DFT results

At the r²SCAN level, a Zn atom (bonded to 4 O; 2.46 Å from the defect) at interstitial H (charge -1; as a hydroxyl; nearest metals Ga at 2.4 Å, Zn at 2.5 Å, In at 2.5 Å, Zn at 3.0 Å and In at 3.0 Å) in a-InGaZnO₄ at a low density of 4.75 g/cm³ (remark: such values missed their lab check; a learned potential made the glass; it may ionize in a larger cell; metals trap two of the electrons, and in HSE06 such forms are almost never as stable as charge +1) shows a ⁶⁷Zn quadrupolar coupling constant C_Q of 20.9 MHz and a η_Q of 0.60. According to scalar-relativistic r2SCAN, the phosphorus–vanadium neutral-atom pair in isolation (lowest-energy electronic solution found) has an energy of the next electron configuration found above the lowest at 1.6 Å separation of 0.45 eV, an energy of the next electron configuration found above the lowest at 1.8 Å separation of 0.81 eV and an energy of the next electron configuration found above the lowest at 2 Å separation of 0.68 eV. At the scalar-relativistic r2SCAN level, the palladium–mercury neutral-atom pair in isolation (lowest-energy electronic solution found) shows a highest occupied molecular orbital (HOMO) energy at r = 0.4 Å of -4.31 eV, a highest occupied molecular orbital (HOMO) energy at r = 0.45 Å of -4.67 eV, a highest occupied molecular orbital (HOMO) energy at r = 0.5 Å of -4.50 eV, a highest occupied molecular orbital (HOMO) energy at r = 0.6 Å of -5.46 eV, a highest occupied molecular orbital (HOMO) energy at r = 0.7 Å of -5.79 eV and a highest occupied molecular orbital (HOMO) energy at r = 0.8 Å of -6.00 eV. According to r2SCAN+rVV10, a free-standing (011) film of 8 cation layers cut from polar orthorhombic (Pca21) ZrO2 (polar axis c, with 1 H2O taken up on each face and 1 × (H⁺ taken off on the positive face and H⁺ added on the negative face) per 38 Å² cell) (remark: not checked against measurements; sensitive to the arrangement of H) has a vacuum level of the positively polarized surface relative to the negatively polarized surface of 0.12 eV. At the ωB97M-V//ωB97X-D3(BJ) level, the product complex of the gas-phase silylation Ta((CH3)3CN)(N(CH3)2)3 + SiH4 → Ta((CH3)3CN)(N(CH3)2)2(SiH3) + HN(CH3)2 (spin-zero state) (remark: not checked against measurements) shows a H_rel (298 K, separated reactants as zero) of 14.4 kJ mol⁻¹. According to ωB97X-D3(BJ), gaseous Ru(cod)(CO)3⁺ (doublet, cation of: tricarbonyl(1,5-cyclooctadiene)ruthenium) has a Hirshfeld charge on Ru of 0.35 e, a Hirshfeld charge on the 1,5-cyclooctadiene ligand of 0.41 e, a Hirshfeld charge on each CO ligand of 0.08 e, an unpaired spin population on ruthenium from Hirshfeld analysis of 0.58, a Hirshfeld spin population on the 1,5-cyclooctadiene ligand of 0.21 and a lowest Hirshfeld ligand spin population ρ_s(CO) of 0.06. According to HSE06 on r2SCAN+rVV10 geometries, a free-standing (001) film of 6 cation layers cut from polar orthorhombic (Pca21) Hf0.5Zr0.5O2 (polar axis c, Hf and Zr in alternate planes, with 1 × (O replaced by N on the positive face and H⁺ added on the negative face) per 26 Å² cell) (remark: not checked against measurements; sensitive to the arrangement of H; the k-mesh can miss a band edge) has an ionization energy I at the face with positive polarization charge of 8.10 eV, an ionization potential (IP) of the negative polar face of 6.45 eV, an EA of the positively polarized surface of 3.63 eV, an EA of the negatively polarized surface of 1.98 eV and a theoretical E_gap (counting any surface states) of 4.47 eV. According to PBEsol, polar orthorhombic (Pca21) HfO2 with Sc on 12.5% of the cation sites and compensating vacancies on 3.12% of the O sites ((111) film at +2% biaxial strain, one quasi-random Hf28Sc4O62 cell, single domain, axis 1 the long one and 3 along the polarization as counted from fluorite) (remark: not checked against measurements) has an effective piezoelectric coefficient d33,f of a clamped film along the film normal of 0.52 pm/V. At the PBEsol on r2SCAN+rVV10 geometries level, a β-Ga₂O₃(001) slab in vacuum (6 cation layers, bulk space group C2/m) (Miller indices referred to a 12.2 × 3.0 × 5.8 Å cell, 2×1 surface cell, 2 H₂O adsorbed per 37 Å² cell on each surface) (remark: not checked against measurements; sensitive to the arrangement of H) shows an abs(E_vac(top face) − E_vac(bottom face)) of 0.00 eV. At the ωB97M-V//ωB97X-D3(BJ) level, the gas-phase dissociative electron attachment e⁻ + GeF → Ge + F⁻ (remark: not checked against measurements; an atom's spin-orbit lowering may be too small) shows a thermochemical onset at 0 K of 1.94 eV. At the rev-vdW-DF2//r2SCAN+rVV10 level, the reaction Si-H* + BuSH → Si-SBu* + H2 (BuSH = butanethiol) on (110) face of silicon in which every outermost atom carries one hydrogen atom (1.25 nm² supercell) (remark: r2SCAN+rVV10 missed its lab check on barriers) shows a reaction barrier from the adsorbed state of 1.70 eV and a saddle-point energy relative to the isolated reactants of 1.31 eV. At the ωB97X-D3(BJ) level, gaseous Mo(NtBu)F2 (name: (tert-butylimido)difluoromolybdenum) shows a Hirshfeld charge on Mo of 0.75 e, a Hirshfeld charge on the NtBu ligand of -0.12 e, a Hirshfeld charge on each F atom of -0.31 e, an unpaired spin population on molybdenum from Hirshfeld analysis of 1.94, a Hirshfeld spin population on the NtBu ligand of -0.09 and a Hirshfeld spin population on each F atom of 0.07. At the harmonic transition-state theory on rev-vdW-DF2 level, the reaction Mo(N(CH3)2)4* → Mo(CH3NCH2)(N(CH3)2)3* + H* on Mo(110) precovered with 4.6 NH per nm² (1.75 nm² cell) (remark: this method missed its lab check on clean surfaces' barriers; may be too fast, as any rise to the separated fragments isn't counted) shows a log10(k_f/s⁻¹) at 200 °C of 10.4, a log10(k_f/s⁻¹) at 300 °C of 10.8, a log10(k_f/s⁻¹) at 400 °C of 11.2 and a log10 of the unblocked reaction probability per gas-surface encounter at 300 °C (no blocking by the layer) of 0.0. According to transition-state theory on r2SCAN+rVV10, the reaction MoCp2H2 → C10H11Mo* + H* (by C-H scission, with further changes of bonds; MoCp2H2 = bis(cyclopentadienyl)dihydridomolybdenum) on bare TiSi₂(001) in the C54 phase (A = 1.57 nm², P = 10 Pa) (remark: this method missed its lab check on sticking probabilities; a higher saddle may lie on the way; the adsorbed molecule has a nearly broken bond; the slab has a lower form; with estimated vibrations) has a log10 of the attempt frequency for reaction from the adsorbed state in s⁻¹ at 250 °C of 13.4 and a log10[k(250 °C)/s⁻¹] for the adsorbed precursor state reacting of 10.2. According to r2SCAN+rVV10, a surface O atom (bonded to H, and to N of the adsorbate; accepting an H bond from O, donating an H bond to O; 0.5 Å above the adsorbate-free surface's top heavy atom) beside reacted NH (turned into H2NO (with OH from the slab, on Si)) on silanol-terminated α-quartz SiO₂(0001) slab (geminal SiOH: 9.7 nm⁻²) (0.70 nm⁻² coverage) (remark: other products may be lower) has an O-H bond distance of 0.98 Å, an O–N(ads) bond length of 1.42 Å, a H···A contact length of the donated hydrogen bond (A = O) of 1.78 Å and a H···A distance as acceptor A in O–H···A of 1.66 Å. At the scalar-relativistic Hartree-Fock level, an isolated pair of neutral Ge and La atoms (lowest electronic state found, head-on collision, by centre-of-mass energy) (remark: not checked against measurements) shows a closest-approach distance at 1 eV of 2.203 Å, a closest-approach distance at 3 eV of 2.033 Å, a closest-approach distance at 10 eV of 1.776 Å, a closest-approach distance at 30 eV of 1.503 Å, a closest-approach distance at 100 eV of 1.188 Å and a closest-approach distance at 300 eV of 0.915 Å. According to rev-vdW-DF2, the Si-terminated tetragonal MoSi₂(112) surface with one Si atom at 0.5 Å depth replaced by Zn (remark: this method missed its lab check on pure metals) has a substitution energy E_sub (Zn on the Si site, elemental solid reference states) of 0.22 eV and an energy change on moving the impurity to this site from an equivalent site 4.4 Å below the surface of -0.97 eV. According to PBE0-D3(BJ), the gas-phase reaction CH3C(O)CHO → OCHCO + CH3 (remark: not checked against measurements) has a ΔH_298K of reaction of 328.0 kJ mol⁻¹ and a molar reaction entropy at 298 K, 1 bar of 162 J/(mol K). According to ωB97M-V/SMD//B3LYP-D4 with 12 explicit outer waters, [Cu(H₃SiO₄)(H₂O)₅]⁺(aq) + H₃SiO₄⁻(aq) ⇌ [Cu(H₃SiO₄)₂(H₂O)₃](aq) + 2 H₂O (ligand, in any protonation state: silicate) (remark: this method missed its lab check; the method's mean absolute error on like measurements is 1.8 log units) has a log stability constant (log₁₀ K) at 25 °C of 2.3 and a standard Gibbs free energy of reaction at 25 °C of -13.3 kJ mol⁻¹. At the rev-vdW-DF2 level, the reaction cyclo[C(CH2CH3)CH(O)CHCHCHCH]* + O* → cyclo[C(CH2CH2)CH(O)CHCHCHCH]* + OH* on Ru(10-11) (remark: this method missed its lab check) shows an E_TS − E_IS, with the reactants adsorbed separately as the initial state of 1.38 eV. According to transition-state theory on HSE06-D3(BJ)//r2SCAN+rVV10, pyrrole adsorbed on amorphous HfO₂ film surface with an areal OH density of 6.7/nm² (A = 1.19 nm², P = 10 Pa) (remark: not checked against measurements; one patch of a glass that a learned potential made) has a log10 of the equilibrium fractional coverage of the molecular (non-dissociated) precursor state at 250 °C, ignoring its reactions of -4.1. According to transition-state theory on CCSD(T)//PBE0-D3(BJ), the gas-phase reaction SiH3(NiPr2) → SiH2 + HNiPr2 (remark: not checked against measurements) has a decadic logarithm of k∞ in s⁻¹ at a temperature of 200 °C of -17.2, a decadic logarithm of k∞ in s⁻¹ at a temperature of 300 °C of -11.9 and a decadic logarithm of k∞ in s⁻¹ at a temperature of 400 °C of -8.2. At the PBE0-D3(BJ)/SMD//B3LYP-D4 level, the oxidation of the Ge–H bond in the SiGe cluster model Ge(GeH₃)₂(SiH₃)–H by HO₂⁻ in water (one-step oxidation, [etchant] = 1 M, 3 extra explicit H2O) (remark: this method missed its lab check; the change with temperature is unreliable; B3LYP-D4 and ωB97M-V disagree, so the saddle may be misplaced; ωB97M-V's barriers for Ge and SiGe are far above those from measured etch rates) shows a log10 of the per-bond transition state theory rate in s⁻¹ at 80 °C in 1 M etchant of -3.5. At the r2SCAN+rVV10 level, Cu_3 supported on Ge(100)(2×1)-H, two H per dimer (one on each dimer atom) (lowest-energy flat-lying configuration) (remark: the flat form isn't level) shows a shortest intracluster Cu–Cu distance of 2.32 Å, a shortest distance to a surface H atom of 1.63 Å, a q_B(cluster) of 0.20 e, a cluster net spin magnetic moment from Hirshfeld analysis of 0.0 μB and a metal–support adhesion energy of the whole cluster, with the free cluster held in its adsorbed shape (positive if bound) of 3.78 eV.